Computed values

4-atom platinum nucleus on the surface of monolayer MoS$_2$, lowest-lying isomer found, unreacted with the support by DFT-PBEsol (remark: the same calculation in r2SCAN+rVV10 missed its lab check; the program warned about an electronic state) -> average energy per atom needed to remove all atoms of the cluster from the surface to vacuum as free atoms 4.32 eV
a 6-atom Sn cluster on bare Si(100), with buckled dimers (p(2×2)), lowest form found, unreacted with the surface by HSE06+D3(BJ)//r2SCAN+rVV10 (remark: the same calculation in r2SCAN+rVV10 missed its lab check; a larger cell may hold a lower, longer shape; the program warned about an electronic state; the flat form isn't level) -> average energy per atom needed to remove all atoms of the cluster from the surface to vacuum as free atoms 3.82 eV, splitting energy into 4-atom + 2-atom adsorbed clusters 0.17 eV